Calculated properties

At the PBEsol+DMFT level, HfTiS2 in Imm2 shows a maximum PM-phase persistent d-shell moment of 0.084 μB, a highest instantaneous on-site magnetic moment of the d electrons of 1.576 μB and a m*/m_band of 1.139.
At the r2SCAN+SOC level, Y18AgPd11Cu6 in P31m, #157 shows an average DOS within approximately ±0.4 eV of the Fermi level of 0.629 states/eV per atom.
According to r2SCAN, Zr2N2Te in Cmcm, #63 has a density of 6.698 g/cm^3, an average nearest-neighbor distance ⟨d_NN⟩ of 2.348 Å and a mean bond length at the Te site for 12-fold coordination of 3.249 Å.
According to r2SCAN+D3(BJ)-ATM+SOC, a TaVB4(11-20) slab in P6/mmm, #191 (4.6 Å thick) has a surface energy of 3.30 J/m2.
At the HSE06 level, a ZrCd3(1 1 1) slab in Pm-3m, #221 (15.0 Å thick) shows a computed VBM–CBM gap of 0.00 eV.
According to r2SCAN, an I substitutional on Se (I_Se) (site 1 of 4) in TaMoS2Se2 in P3m1, #156 (on 1 of 12 sublattice sites) (remark: doubtful: it includes the strain energy of another functional's geometry) has a substitution energy E_sub of 1.49 eV.
At the HSE06 level, a Na substitutional on Ca (Na_Ca) in CaAgCu4 in F-43m, #216 (on 1 of 4 sublattice sites) shows a substitution energy E_sub of 1.03 eV.
At the r2SCAN level, the (11-20) surface of MnCu3Al6 in P3m1 (4.1 Å film) shows an average nearest-neighbor distance ⟨d_NN⟩ of 2.474 Å, a film thickness (nucleus to nucleus) of 2.497 Å and a minimum interatomic distance of 2.436 Å.
According to HISS, Au3Cu12Zn10Ag2 in C2, #5 (well-separated dopants) (remark: doubtful: it includes the strain energy of another functional's geometry) has an E_int of the pair (< 0 for attraction) of -0.061 eV.
At the r2SCAN+rVV10 level, a Hf substitutional on Lu (Hf_Lu) in M'-type lutetium tantalate (on 1 of 4 sublattice sites) (remark: doubtful: it includes the strain energy of another functional's geometry) shows a substitution energy E_sub of 2.12 eV.
At the HLE16 level, the (001) surface of ScWN3 in P21/m (15.0 Å film) shows a computed VBM–CBM gap of 1.44 eV.
According to EAM (force field), an AuCu3Al2(0 0 1) slab in I41/amd, #141 (17.2 Å thick) has a surface energy of 1.23 J/m2.